First-principles data

We ran HSE on carbon substituting for nitrogen (C_{N}) (site 2 of 6) in ScGa₅N₆ (P3m1) (sublattice concentration 1/18) and found that its calculated widest gap near the Fermi level is 1.452 eV, its calculated gap between filled and empty levels is 1.452 eV, its net spin moment of the cell is 1 μB and its largest spin moment on one atom is 0.368 μB. When HfInSe₂ (R3m) is calculated with GGA-PBEsol, the density of states within about 0.2 eV of the Fermi level is 0.419 states/eV per atom and the mean Fermi velocity is 4.993 10⁵ m/s. We ran PET-OMAD-S (machine-learned potential) on Cu₂In₅GaP₄S₄ (I-42m) and found that its shear modulus (Hill average) is 28.13 GPa, its Young's modulus (Hill average) is 74.34 GPa, its highest zone-centre vibration of the computed cell is 345.9 cm⁻¹, its energy of mixing from CuIn3P2S2 and CuGa3P2S2 in the P-4m2 structure is 1.368 meV/atom, its Poisson's ratio (Hill average) is 0.321 and its longitudinal speed of sound in a polycrystal is 4.744 km/s. When a neutral missing silicon atom (v_{Si}) (site 3 of 3) in WTiSi₃C₅ (P3m1) (cell size N_atoms = 40) is calculated with r²SCAN, the density of states within about 0.4 eV of the Fermi level is 0.268 states/eV per atom. We ran HSEsol on a (100) film of HfPd2Au6 (about 12 Å thick (on the ordered crystal's own axes), with Ag for the outermost Au) and found that its work function is 4.30 eV. We ran HSE on Ti substituting for Fe (site 2 of 2) in FeSi2 (Cmce) (1 in 8) (remark: doubtful: the cell isn't fully relaxed) and found that its calculated widest gap near the Fermi level is 0.475 eV and its calculated gap between filled and empty levels is 0.339 eV. Measurements on undoped FeSi2 (β, Cmce) find a band gap of 0.87 eV (pseudo-direct, approximate). When a neutral Hf vacancy in Hf2TiGe2 (P4/mbm) (30-atom cell) is calculated with AM05, the density of states within about 0.4 eV of the Fermi level is 0.804 states/eV per atom. We ran rVV10 on Nb₁₂CuPb₃ (Fm-3) and found that its density of states within about 0.4 eV of the Fermi level is 1.302 states/eV per atom and its energy of mixing from Nb3Cu and Nb3Pb in the Pm-3n structure is 29.01 meV/atom.